DFT results

| Compound | Case | Theory | Remark | ΔE vs. wurtzite film [meV per formula unit] |
|---|---|---|---|---|
| layered hexagonal AlN alloyed with Ca and Ti (8.33% and 8.33% of the cation sublattice, respectively), flat layers imposed | epitaxially strained to the (0001) plane of the wurtzite phase at -3% biaxial strain, single Al$_{40}$Ca$_4$Ti$_4$N$_{48}$ SQS | LDA | not checked against measurements | 579.8 |
| Al$_{0.75}$Sc$_{0.25}$N, layered hexagonal, buckling suppressed by constraint, Zr dopant on 6.25% and compensating V$_{cation}$ on 2.08% of cation sites | epitaxially strained to the (0001) plane of the wurtzite phase at +2% biaxial strain, single Al$_{32}$Sc$_{12}$Zr$_3$N$_{48}$ SQS | LDA | not checked against measurements | 62.1 |
| layered hexagonal AlN alloyed with Mg and Zr (8.33% and 8.33% of the cation sublattice, respectively), flat layers imposed | epitaxially strained to the (0001) plane of the wurtzite phase at -1% biaxial strain, single Al$_{40}$Mg$_4$Zr$_4$N$_{48}$ SQS | r²SCAN | not checked against measurements | 398.8 |
| layered hexagonal (held flat) GaN with Zn on 8.33% of the cation sites and Si on 8.33% of the cation sites | clamped to the wurtzite phase's (0001) plane at 0% biaxial strain, one quasi-random Ga40Zn4Si4N48 cell | GGA-PBEsol | not checked against measurements | 523.2 |
| Y-substituted AlN in the layered hexagonal phase, kept flat, with Y at 8.33% cation-site occupancy | epitaxially strained to the (0001) plane of the wurtzite phase at +2% biaxial strain, single Al$_{44}$Y$_4$N$_{48}$ SQS | LDA | not checked against measurements | 234.8 |